| formula | symmetry | theory | result |
|---|---|---|---|
| MnNi5Rh2 | Pbam | DFT (r2SCAN) | average partial charge on manganese by Bader partitioning 0.77 e; average partial charge on nickel by Bader partitioning 0.03 e; average partial charge on rhodium by Bader partitioning -0.47 e |
| SrCaS2 | P63/mmc | r2SCAN+rVV10 | average partial charge on strontium by Bader partitioning 1.50 e; average partial charge on calcium by Bader partitioning 1.52 e; average partial charge on sulfur by Bader partitioning -1.51 e |
| ScPaTe4 | P2/m | r2SCAN+rVV10 | mean atomic volume 34 Å^3/atom |
| Mg6Ni7Al16 | Fm-3m | DFT (r2SCAN) | intensity reflection coefficient at 450 nm 57 %; intensity reflection coefficient at 550 nm 61 %; intensity reflection coefficient at 633 nm 63 %; intensity reflection coefficient at 650 nm 63 % |
| BaSr2S3 | Immm | r2SCAN+rVV10 | convex hull distance ΔE_hull 19 meV/atom; E_coh per atom 5.01 eV/atom; density ρ 3.89 g/cm3 |
| YHf2Zn6 | P6/mmm | DFT (r2SCAN) | unscreened free-carrier plasma energy ħω_p 4.34 eV; minimum unscreened plasma energy over polarizations 3.83 eV; lowest bulk plasmon energy 14.54 eV; LSPR quality factor −ε′/ε″ (λ = 633 nm) 0.31; solar absorptance of an opaque sample 44 %; visible light transmission (VLT) through a 10 nm film 36 % |
| Na4BiIn3S8 | R-3m | r2SCAN shifted to the HSE06 gap | n∞ 2.48; high-frequency dielectric constant 6.17; n at 589 nm 2.66; long-wavelength refractive-index anisotropy 0.150; Δn(589 nm) 0.204; direct-transition absorption onset at α = 1 × 10⁴ cm⁻¹ 3.07 eV |
| Cs3NaSn4 | Cmcm | DFT (r2SCAN) | principal component of the electric field gradient at the sodium site -1.61 ×10²¹ V/m²; EFG asymmetry parameter η at the Na site 0.03; Na quadrupolar coupling constant CQ (absolute value) 4.06 MHz; highest ν_NQR(Na) 2.03 MHz |
| BaAl2Te4 | I4/m | r2SCAN+rVV10 | occupied Te 5p band center relative to the valence band maximum -1.77 eV |
| Ca2Ni4Ge3Si | P-4m2 | DFT (r2SCAN) | unscreened free-carrier plasma energy ħω_p 5.01 eV; minimum unscreened plasma energy over polarizations 3.67 eV; lowest bulk plasmon energy 16.09 eV; LSPR quality factor −ε′/ε″ (λ = 633 nm) 0.73; solar absorptance of an opaque sample 35 %; visible light transmission (VLT) through a 10 nm film 40 % |
| SrScSi4 | Pbam | DFT (r2SCAN) | scandium 3d occupation number per atom 2.1; scandium 3d band centre (filled states only, Fermi level at zero) -1.96 eV; silicon 3p occupation number per atom 3.1; silicon 3p band centre (filled states only, Fermi level at zero) -3.91 eV |
| Sr2Ge3Si | Fmmm | DFT (r2SCAN) | mean atomic volume 25 Å^3/atom |